DFT results

When paraelectric LiNbO3 in R-3c is calculated with optB88-vdW, the calculated E_g (direct) is 2.604 eV. Measurements on LiNbO3 (R3c) find a smallest direct gap of 3.9 eV (single crystal, 298 K, direct transition). We ran GGA-PBE on rhombohedral ScBN2 in R3m and found that its calculated E_g (direct) is 2.607 eV.